Calculated properties

HSE06+D3(BJ) predicts that Re4S3Se5 [#156] has an E_f of -0.25 eV per atom.